Simulation summary

crystal & space group & system & theory & remark & result \\
\hline
Mg$_7$ZnO$_8$ & R$\bar{3}$m, No. 166 & - & HSE06 & - & calculated direct band gap 5.418 eV \\
MgIn$_2$SeS$_3$ & P1, No. 1 & +3.6% uniaxial strain along [100] & r2SCAN+D4 & without LO-TO splitting & highest-frequency Γ mode without LO–TO splitting 346 cm⁻¹ \\
Zn$_4$STe$_3$ & Cm, No. 8 & - & r2SCAN+SOC & - & volume 26.1 A^3/atom \\
MgSiPAs & Cc & - & r2SCAN+D4 & - & directionally averaged hole effective mass (harmonic mean) 0.320 m_0 \\